First-principles data

Formula & Symmetry & Theory & Result & measured \\
\hline
YF3 & #221 & PBE & isotropic shear modulus μ (Hill approximation) 29.28 GPa; Young's modulus (Voigt–Reuss–Hill average) 77.51 GPa; C11 192.7 GPa; C12 13.48 GPa; C44 10.59 GPa & - \\
Co2Ni3Si10 & I4/mmm & MACE-MPA-0 (machine-learned potential) & isotropic shear modulus μ (Hill approximation) 63.27 GPa; Young's modulus (Voigt–Reuss–Hill average) 170.5 GPa; C11 282.8 GPa; C12 116.9 GPa; C13 159.1 GPa; C33 237.9 GPa & - \\
Co2PtNi2 & #166 & EAM (force field) & isotropic shear modulus μ (Hill approximation) 61.68 GPa; Young's modulus (Voigt–Reuss–Hill average) 165.7 GPa; C11 274.5 GPa; C12 135.3 GPa; C13 116.1 GPa; C33 299.9 GPa & - \\
rhombohedral Sb & - & PBEsol & isotropic shear modulus μ (Hill approximation) 29.29 GPa; Young's modulus (Voigt–Reuss–Hill average) 72.08 GPa; C11 100.9 GPa; C12 27.61 GPa; C13 27.66 GPa; C33 52.49 GPa & shear modulus = 21 GPa (polycrystal), Young's modulus = 78 GPa (rhombohedral), C11 = 101.3 GPa (single crystal, 295 K), C12 = 31.4 GPa (trigonal, single crystal, 298 K), C13 = 29.2 GPa (single crystal, 295 K), C33 = 45 GPa (single crystal, 295 K) \\